First-principles data

With r2SCAN meta-GGA, we obtain for Ge4As3PSe4 (P1) (remark: doubtful: it includes the strain energy of another functional's geometry) an energy of mixing from GeAsSe and GePSe in the C2/m structure of 3.176 meV/atom.